Calculated properties

1. Al5AgCo [No. 160]: PET-OMat-S (machine-learned potential) G_VRH 39.30 GPa, isotropic Young's modulus in the Voigt–Reuss–Hill (VRH) scheme 103.7 GPa, elastic stiffness coefficient c11 137.1 GPa, elastic stiffness coefficient c12 67.58 GPa, elastic stiffness coefficient c13 71.16 GPa, elastic stiffness coefficient c33 175.2 GPa
2. Bi2VZr3Ta3 [No. 189]: r2SCAN+SOC near-Fermi-level density of states (DOS, window half-width ≈ 0.2 eV) 0.881 states/eV per atom
3. In3Zn3Ir4 [No. 10]: PET-MAD-S 1.6 (machine-learned potential) lowest ω_opt(Γ) (< 0 if imaginary) 52.32 cm⁻¹
4. CdHg3Zn4Te8 [P3m1]: r2SCAN+rVV10 volume per atom 31 A^3/atom
5. Co3Pt2Cu [C2/m], -1.5% biaxial strain in the (001) plane: MACE-MPA-0 (machine-learned potential) volume per atom 13 A^3/atom
6. NiBaF6 [No. 166]: PET-OMAD-S (machine-learned potential) volume per atom 13 A^3/atom
7. Al2CuAgAu4 [No. 166]: DFT-PBEsol near-Fermi-level density of states (DOS, window half-width ≈ 0.2 eV) 0.258 states/eV per atom
8. Fe2NbSr3O9 [No. 164]: DFT-HSE06 near-Fermi-level density of states (DOS, window half-width ≈ 0.4 eV) 0.087 states/eV per atom, spin polarization near the Fermi level 99.95 %
9. Ga3In3P2As4 [No. 156]: PBEsol+D3(BJ) (remark: doubtful: the gap is so narrow that the bands may be crossed or inverted) theoretical smallest valence-to-conduction band gap at the same k-point 0.042 eV
10. PbAuSb [No. 216], keeping the AuSnSb lattice: DFT-r2SCAN B_0 88 GPa
11. Y3NbO7 [Cmcm]: DFT-HSE06 (remark: doubtful) electron effective mass 1.83 m0
12. HfPd9Ga2 [P4/mmm]: SCAN near-Fermi-level density of states (DOS, window half-width ≈ 0.4 eV) 0.582 states/eV per atom